DFT results

Within MS0, Pb3Hg3SeTe4S in No. 8 (remark: doubtful: it includes the strain energy of another functional's geometry) is found to have an alloy formation enthalpy from the Cm parent compounds Pb3Hg3SeTe5 and Pb3Hg3SeS5 of 20.74 meV atom⁻¹.